Computed values

A15 Ta3Au (biaxially strained by -2% in the (111) plane) was studied in OFR2, where its average DOS within approximately ±0.2 eV of the Fermi level equals 1.367 states/eV per atom. delta-WN was studied in r2SCAN-L, where its average DOS within approximately ±0.2 eV of the Fermi level equals 0.537 states/eV per atom and its ⟨v_F⟩ equals 6.797 10⁵ m/s. Within r2SCAN-L, As2 Pb1 Pd7 [No. 139] (remark: doubtful) is found to have an average DOS within approximately ±0.2 eV of the Fermi level of 0.473 states/eV per atom. O2 Pb1 [No. 225] (under 1.5 GPa) was studied in vdW-DF2, where its average DOS within approximately ±0.2 eV of the Fermi level equals 0.479 states/eV per atom and its ⟨v_F⟩ equals 1.796 10⁵ m/s. ordered Mg0.25Hg0.75S0.5Se0.5 [No. 166] (with the lattice vectors of MgPb3S2Se2) was studied in DFT (r2SCAN), where its average DOS within approximately ±0.2 eV of the Fermi level equals 0.467 states/eV per atom. Within SCAN, SnTe2 [P63mc] (-3% biaxial strain in the (0001) plane) is found to have an average DOS within approximately ±0.2 eV of the Fermi level of 0.390 states/eV per atom. Within r2SCAN+rVV10+SOC, 1T-NbSe2 [P-3m1] (+1.2% uniaxial strain along [1-100]) is found to have an average DOS within approximately ±0.2 eV of the Fermi level of 0.609 states/eV per atom and a ⟨v_F⟩ of 4.465 10⁵ m/s. Within DFT (r2SCAN), Cr1 Hf3 N4 [No. 166] is found to have an average DOS within approximately ±0.2 eV of the Fermi level of 0.273 states/eV per atom, a spin polarization P close to the Fermi level of -13.55 % and a largest atomic spin magnetic moment of 2.399 μ_B. Within TASK, Co1 Ni4 Si3 Y2 [No. 115] (under 6 GPa) is found to have an average DOS within approximately ±0.2 eV of the Fermi level of 0.552 states/eV per atom, a spin polarization P close to the Fermi level of -20.92 % and a largest atomic spin magnetic moment of 1.969 μ_B. O3 Ru2 [No. 12] (with the lattice vectors of V2O3) was studied in DFT-LDA, where its average DOS within approximately ±0.2 eV of the Fermi level equals 0.500 states/eV per atom. Lu3Pb7 [Cmmm] was studied in r2SCAN+SOC (remark: doubtful), where its average DOS within approximately ±0.2 eV of the Fermi level equals 0.437 states/eV per atom. Within DFT (r2SCAN), Ag2 Ba1 Pb1 Zn1 [No. 44] is found to have an average DOS within approximately ±0.2 eV of the Fermi level of 0.360 states/eV per atom.